| formula | space group | system | functional | calculated bandgap energy [eV] | measured |
|---|---|---|---|---|---|
| Al2AgAsSe2 | No. 119 | - | r2SCAN+SOC | 1.4 | - |
| Au2RbK2CsP2 | No. 6 | +2% (001) biaxial strain, out-of-plane dimension fixed | DD-RSH-CAM | 1.9 | - |
| Al2NiFe | No. 123 | - | r2SCAN meta-GGA | 0.0 | - |
| Au2Ca2SeTeF2 | No. 99 | using the Ca2Ag2SeTeF2 cell parameters | r2SCAN meta-GGA | 0.6 | - |
| Nb5V | No. 65 | at p = 7.5 GPa | vdW-DF-cx | 0.0 | - |
| Ga2Al3N4P | No. 44 | - | evGW0@r2SCAN | 1.3 | - |
| ordered Mg0.5Zn0.5O | No. 31 | - | HSE06 hybrid DFT | 3.5 | Mg0.5Zn0.5O (alloy): band gap = 4.5 eV (film, metastable solid solution) |
| AlB4N5 | No. 44 | at p = 3 GPa | TPSS | 3.3 | - |